Ba3Mo2O9 (space group No. 194) / r2SCAN+U / magnetization M: 0.0 μB/atom
Ba6Mo5BO23 (space group No. 2), ISPIN = 1 / r2SCAN+U / formation energy per atom: -2.6 eV per atom
Ti3GaO (space group No. 63) / r2SCAN / magnetization M: 0.0 μB/atom
Ir3In3As4 (space group No. 229) / r2SCAN+rVV10 / volumetric mass density: 11.06 g cm⁻³ / decomposition energy (negative if stable): 154 meV atom⁻¹ / crystal binding energy relative to isolated atoms: 4.58 eV per atom / DOS at the Fermi level: 0.21 per eV per atom
Rh7In3(11-2) surface (space group No. 12) / PET-MAD, on structures that it relaxed and DFT didn't (remark: on (11−2), next to Rh) / energy barrier for dissociating gaseous CH4 on the surface from a machine learning force field (MLFF), with structures optimised by the same model: 0.40 eV / energy barrier for CH4(ads) dissociation from a machine learning force field (MLFF), with structures optimised by the same model: 0.52 eV / E_TS for CH4 dissociation (relaxed and evaluated with an ML potential): 0.40 eV / machine-learned force field (MLFF) energy of side-by-side CH4 dissociation products at MLFF-optimized geometries: -0.05 eV
Hf2N (space group I41/amd), (001) surface / r2SCAN / E_vac − E_F: 3.4 eV
Ru4Ir6Sb11Te9 (space group P1) / r2SCAN+rVV10 / compression modulus: 127 GPa
HfTiCN(01-18) surface (space group No. 166) / r2SCAN / r2SCAN molecular adsorption energy of NH3: -0.93 eV